Computed values

| compound | system | theory | remark | result |
|---|---|---|---|---|
| t-ZrO$_2$ (001) slab in vacuum (P42/nmc, 2 cation layers) | indexed on a 3.6 × 3.6 × 5.2 Å cell, bare | r2SCAN+rVV10 | the same calculation in HSE06 missed its lab check; the k-mesh can miss a band edge | mean bulk-based ionization potential (IP) of the top and bottom surfaces 7.46 eV |
| free-standing (001) slab of polar orthorhombic (Pca21) HfO$_2$ with 6 cation layers | polar axis c, with 2 × (O replaced by 2 F) on each face per 26 Å² cell, faces named by its polarization as cut | r2SCAN+rVV10 | not checked against measurements; the film left that phase as it relaxed, and what it became depends on the search; the k-mesh can miss a band edge | IE (positive polar face) 7.75 eV; ionisation energy at the polarisation's negative face 7.75 eV; electron affinity E$_{vac}$ − E$_C$ on the side with positive bound polarization charge 3.05 eV; electron affinity of the negative polar surface 3.05 eV; calculated bandgap energy (counting any surface states) 4.70 eV |
| free-standing (001) slab of monoclinic (P21/c) Hf$_{0.5}$Zr$_{0.5}$O$_2$ with 6 cation layers | Hf and Zr in alternate planes, 1×2 cell, bare | one-shot HSE06 on r2SCAN+rVV10 orbitals and geometries | this method missed its lab check; the k-mesh can miss a band edge | mean bulk-based ionization potential (IP) of the top and bottom surfaces 8.71 eV |